Computed values

intermetallic PdNi3 (#47) was studied in DFT-LDA, where its DOS within ~0.2 eV of E_F equals 1.699 states/eV per atom, its mean magnitude of the group velocity on the Fermi surface equals 2.193 10⁵ m/s, its spin polarization near E_F equals -78.72 % and its largest local magnetic moment (spin contribution) equals 0.683 μB.
Within DFT-LDA, MnP-type CoP (1 0 0) (7.5 Å slab) is found to have a DOS within ~0.2 eV of E_F of 0.653 states/eV per atom.
A (001) surface slab of intermetallic ZrNi (slab thickness of about 8 Å) was studied in DFT (PBEsol), where its DOS within ~0.2 eV of E_F equals 0.949 states/eV per atom.
Within DFT (PBE), intermetallic PdAu (11-20) (#166) (10.1 Å slab) (remark: doubtful) is found to have a DOS within ~0.2 eV of E_F of 0.814 states/eV per atom.
Within DFT-LDA, the (0 0 1) surface of cadmium oxide (CdO) (#225) (4.7 Å slab) is found to have a DOS within ~0.2 eV of E_F of 0.137 states/eV per atom.
TiGeSi (1 0 0) (#15) (8.5 Å slab) was studied in DFT (PBE), where its DOS within ~0.2 eV of E_F equals 0.499 states/eV per atom.
Within r2SCAN meta-GGA, the (0 0 1) surface of ruthenium oxide (RuO2) (#136) (6.2 Å slab) is found to have a DOS within ~0.2 eV of E_F of 0.557 states/eV per atom.
Within DFT (PBE), the (10-10) surface of tantalum nitride (TaN) (#194) (10.0 Å slab) is found to have a DOS within ~0.2 eV of E_F of 0.364 states/eV per atom.
ordered Hf0.5Zr0.5N (1 1 0) (#123) (6.8 Å slab) was studied in DFT-LDA, where its DOS within ~0.2 eV of E_F equals 0.327 states/eV per atom.
scandium vanadium nitride (ScV4N5) (#123) was studied in DFT (PBE), where its DOS within ~0.2 eV of E_F equals 0.601 states/eV per atom.
Within DFT (PBEsol), ordered PdGe0.5Si0.5 (1 0 0) (#51) (4.9 Å slab) is found to have a DOS within ~0.2 eV of E_F of 0.205 states/eV per atom.
The (11-20) surface of GeSiCSn (R3m) (5.6 Å film) was studied in DFT (PBEsol), where its DOS within ~0.2 eV of E_F equals 0.430 states/eV per atom.
NbGeCSi (11-20) (#156) (3.7 Å slab) was studied in DFT (PBE) (remark: doubtful), where its DOS within ~0.2 eV of E_F equals 0.655 states/eV per atom.
Ag (Fm-3m) was studied in r2SCAN meta-GGA, where its DOS within ~0.2 eV of E_F equals 0.258 states/eV per atom and its mean magnitude of the group velocity on the Fermi surface equals 14.71 10⁵ m/s.
HfPtS2Te2 (#6) was studied in rev-vdW-DF2, where its DOS within ~0.2 eV of E_F equals 0.108 states/eV per atom.
A 2D form of ZrSnS2Se2 (#8) (1 layer thick) was studied in r2SCAN+rVV10, where its DOS within ~0.2 eV of E_F equals 0.100 states/eV per atom.
ordered NiGe0.5Si0.5 (1 0 0) (#4) (4.5 Å slab) was studied in DFT-LDA, where its DOS within ~0.2 eV of E_F equals 0.413 states/eV per atom.
Within r2SCAN meta-GGA, ordered W0.5Mo0.5N (1 0 0) (#44) (7.2 Å slab) is found to have a DOS within ~0.2 eV of E_F of 0.565 states/eV per atom.
Within PBE+D3(BJ), a 2D form of niobium tungsten telluride (NbWTe4) (#31) (1 layer thick) is found to have a DOS within ~0.2 eV of E_F of 0.260 states/eV per atom.
Within optB88-vdW, the (1 1 0) surface of strontium palladium bismuth phosphide (SrPd2BiP) (#107) (6.6 Å slab) is found to have a DOS within ~0.2 eV of E_F of 0.411 states/eV per atom.
The (0 1 0) surface of platinum palladium silicide (PtPdSi2) (#26) (18.0 Å slab) was studied in r2SCAN meta-GGA, where its DOS within ~0.2 eV of E_F equals 0.402 states/eV per atom.
Within DFT (PBE), ordered Hf0.5Zr0.5Si (1 0 0) (#11) (10.6 Å slab) is found to have a DOS within ~0.2 eV of E_F of 0.531 states/eV per atom.
Within vdW-DF-cx, ordered Zr0.5Ti0.5N (11-20) (#187) (6.1 Å slab) is found to have a DOS within ~0.2 eV of E_F of 0.558 states/eV per atom.
fluorite-type CoSi2 was studied in DFT (PBE), where its DOS within ~0.2 eV of E_F equals 0.343 states/eV per atom and its mean magnitude of the group velocity on the Fermi surface equals 7.456 10⁵ m/s.
ScHfSi (P63/mmc) was studied in DFT (PBEsol), where its DOS within ~0.2 eV of E_F equals 0.968 states/eV per atom.
Within DFT (PBEsol), the (010) surface of Ni2Ge (Pnma) (5.7 Å film) is found to have a DOS within ~0.2 eV of E_F of 0.659 states/eV per atom.
A (001) surface slab of gadolinium antimonide (GdSb) (slab thickness of about 9 Å) was studied in DFT-LDA (remark: doubtful), where its DOS within ~0.2 eV of E_F equals 0.258 states/eV per atom and its spin polarization near E_F equals -30.22 %.
Ge3C (11-20) (#187) (5.5 Å slab) was studied in DFT (PBE) (remark: doubtful), where its DOS within ~0.2 eV of E_F equals 0.221 states/eV per atom.
Within r2SCAN meta-GGA, zirconium nitride (ZrN) (#194) is found to have a DOS within ~0.2 eV of E_F of 0.320 states/eV per atom and a mean magnitude of the group velocity on the Fermi surface of 4.966 10⁵ m/s.
A (111) surface slab of Co (thickness ≈ 8 Å, Au substituted for the outermost Co) was studied in AM05, where its DOS within ~0.2 eV of E_F equals 0.422 states/eV per atom, its spin polarization near E_F equals -35.06 % and its largest local magnetic moment (spin contribution) equals 1.635 μB.
The (001) surface of CoPdGe2 (P21) (4.9 Å film) was studied in DFT-LDA, where its DOS within ~0.2 eV of E_F equals 0.718 states/eV per atom.
Within DFT (PBE), lanthanum scandium antimonide (LaScSb) (#139) is found to have a DOS within ~0.2 eV of E_F of 1.451 states/eV per atom.